Computed values

Hg$_3$Sb (Pmm2), on the lattice of Ag3Sb by PET-OMat-S (machine-learned potential) → lowest optical phonon frequency at Γ (imaginary shown as negative) 34.99 cm-1
Sc$_2$YN$_3$ (C2/m), +1% biaxial strain in the (001) plane by DFT-r2SCAN → lowest optical phonon frequency at Γ (imaginary shown as negative) 153.4 cm-1
AlAuMg (F$\bar{4}$3m), on the lattice of LuAuAl by MACE-MPA-0 (machine-learned potential) → lowest optical phonon frequency at Γ (imaginary shown as negative) 128.7 cm-1
GaS (gallium(II) sulfide), sheet by PBE+D3 → lowest optical phonon frequency at Γ (imaginary shown as negative) 68.96 cm-1